Crystal	Symmetry	System	Theory	Remark	Result
monoclinic YInGaAlAs₄	Pm, No. 6	-	PET-OMAD-S (machine-learned potential)	-	lowest optical phonon at the zone centre (negative if imaginary) 17.60 cm⁻¹
trigonal ordered Ga₀.₂₅Al₀.₇₅As₀.₇₅Sb₀.₂₅	P3m1, No. 156	-	HSE06	-	lowest optical phonon at the zone centre (negative if imaginary) 47.51 cm⁻¹
tetragonal Mg₃TiIr₄	P4/mmm, No. 123	-	SevenNet-0 (machine-learned potential)	-	lowest optical phonon at the zone centre (negative if imaginary) 58.27 cm⁻¹
cubic NaSrBi	F4̄3m, No. 216	-	PET-MAD-S 1.6 (machine-learned potential)	-	lowest optical phonon at the zone centre (negative if imaginary) 107.9 cm⁻¹; mean lattice thermal conductivity at 300 K 2.911 W/(m K); mean lattice thermal conductivity at 300 K with a single isotope of each element 2.914 W/(m K)
B19 MoRh	-	+2.4% uniaxial strain along [010]	BEEF-vdW	-	lowest optical phonon at the zone centre (negative if imaginary) 54.32 cm⁻¹
Ge3Si5	R3m	-	PBEsol	-	lowest optical phonon at the zone centre (negative if imaginary) 58.33 cm⁻¹
marcasite-type NiSe2	Pnnm	-	LDA	-	lowest optical phonon at the zone centre (negative if imaginary) 82.08 cm⁻¹
rhombohedral NaYIn₂Br₆	R3, No. 146	+3.6% shear strain between [0001] and [11-20]	PBEsol	-	lowest optical phonon at the zone centre (negative if imaginary) 38.45 cm⁻¹; mean electronic relative permittivity 4.111; long-wavelength refractive index (mean over directions) 2.028
tetragonal Ba₂AlO₃Cl	P4/nmm, No. 129	-	r2SCAN+D3(BJ)	-	lowest optical phonon at the zone centre (negative if imaginary) 43.02 cm⁻¹; mean electronic relative permittivity 3.634; long-wavelength refractive index (mean over directions) 1.906; birefringence (extraordinary less ordinary index) -0.009
tetragonal ordered Ga₀.₂Al₀.₈P₀.₄As₀.₆	I4̄m2, No. 119	+1.5% uniaxial strain along [110], other dimensions held	r2SCAN	-	lowest optical phonon at the zone centre (negative if imaginary) 78.64 cm⁻¹; mean electronic relative permittivity 8.341; long-wavelength refractive index (mean over directions) 2.888
trigonal HgB₂C₈N₈	P3̄m1, No. 164	-1.5% biaxial strain in the (0001) plane	r2SCAN+D3(BJ)	-	lowest optical phonon at the zone centre (negative if imaginary) -27.00 cm⁻¹
trigonal NaInSiF₆	P312, No. 149	-	PET-MAD-S 1.6 (machine-learned potential)	-	lowest optical phonon at the zone centre (negative if imaginary) 27.30 cm⁻¹
Ca3Ta2O8	R-3m	-	PBEsol	-	lowest optical phonon at the zone centre (negative if imaginary) -83.39 cm⁻¹; mean electronic relative permittivity 3.692; long-wavelength refractive index (mean over directions) 1.921; birefringence (extraordinary less ordinary index) 0.042
Ba2Rh	P-3m1	-	HISS+SOC	-	lowest optical phonon at the zone centre (negative if imaginary) 30.74 cm⁻¹
tetragonal SrRu₂As₂	I4/mmm, No. 139	-	PBEsol	-	lowest optical phonon at the zone centre (negative if imaginary) 102.8 cm⁻¹
rhombohedral LiLaNBr	R3m, No. 160	-	PET-OMAD-S+D3(BJ) (machine-learned potential)	-	lowest optical phonon at the zone centre (negative if imaginary) 33.46 cm⁻¹; mean lattice thermal conductivity at 300 K 2.183 W/(m K); lattice thermal conductivity across the c axis at 300 K 2.924 W/(m K); lattice thermal conductivity along the c axis at 300 K 0.701 W/(m K); mean lattice thermal conductivity at 300 K with a single isotope of each element 2.194 W/(m K)
Cs2NaRhCl6	P-3m1	-	PET-OMAD-S (machine-learned potential)	-	lowest optical phonon at the zone centre (negative if imaginary) 45.37 cm⁻¹
orthorhombic BaAl₂S₄ (barium thioaluminate)	Cccm, No. 66	-	PBEsol	-	lowest optical phonon at the zone centre (negative if imaginary) 39.30 cm⁻¹; mean electronic relative permittivity 4.612; mean lattice thermal conductivity at 300 K 4.125 W/(m K); mean lattice thermal conductivity at 300 K with a single isotope of each element 4.154 W/(m K); long-wavelength refractive index (mean over directions) 2.147
orthorhombic LuTiNO₂	I2₁2₁2₁, No. 24	-	MACE-MPA-0+D3(BJ) (machine-learned potential)	-	lowest optical phonon at the zone centre (negative if imaginary) -61.92 cm⁻¹
CdHg5S2Te4	P3m1	-	N12	-	lowest optical phonon at the zone centre (negative if imaginary) 16.41 cm⁻¹
alpha-nitrogen (N)	-	-	r2SCAN+D3(BJ)	doubtful: the result may have an error that comes from the set-up or the analysis	lowest optical phonon at the zone centre (negative if imaginary) -27.29 cm⁻¹
triclinic YCuMo₂O₈	P1̄, No. 2	-	MACE-MPA-0 (machine-learned potential)	-	lowest optical phonon at the zone centre (negative if imaginary) 49.24 cm⁻¹
cubic CsHgCl₃	Pm3̄m, No. 221	-	r2SCAN	-	lowest optical phonon at the zone centre (negative if imaginary) 38.58 cm⁻¹
orthorhombic CuSiSO₂	Pmc2₁, No. 26	at 1 GPa	r2SCAN+D3(BJ)	-	lowest optical phonon at the zone centre (negative if imaginary) 64.71 cm⁻¹
orthorhombic ordered NbAs₀.₁₂₅P₀.₈₇₅	Cmm2, No. 35	+1.6% biaxial strain in the (010) plane, other dimensions held	r2SCAN	-	lowest optical phonon at the zone centre (negative if imaginary) 88.98 cm⁻¹
cubic Ru₂AlSi	Fm3̄m, No. 225	-0.5% uniaxial strain along [110]	HSE06	-	lowest optical phonon at the zone centre (negative if imaginary) 218.6 cm⁻¹
rhombohedral TlGaSSe	R3m, No. 160	-	rVV10	-	lowest optical phonon at the zone centre (negative if imaginary) 20.19 cm⁻¹
monoclinic Sc₄InGaN₆	C2/m, No. 12	-	PET-OMat-S (machine-learned potential)	-	lowest optical phonon at the zone centre (negative if imaginary) 101.9 cm⁻¹
tetragonal NiPdZn₂As₂	P4̄m2, No. 115	-1.5% uniaxial strain along [100]	r2SCAN	-	lowest optical phonon at the zone centre (negative if imaginary) 66.55 cm⁻¹
orthorhombic AlSbO₄ (aluminum antimonate)	Cmcm, No. 63	-	PBEsol	-	lowest optical phonon at the zone centre (negative if imaginary) 42.66 cm⁻¹
tetragonal Pd₂NiGa	P4/mmm, No. 123	-	PET-OMat-S (machine-learned potential)	-	lowest optical phonon at the zone centre (negative if imaginary) 101.4 cm⁻¹
tetragonal TaVMoRu	P4mm, No. 99	+0.5% biaxial strain in the (100) plane	PET-MAD-S 1.6 (machine-learned potential)	-	lowest optical phonon at the zone centre (negative if imaginary) 123.5 cm⁻¹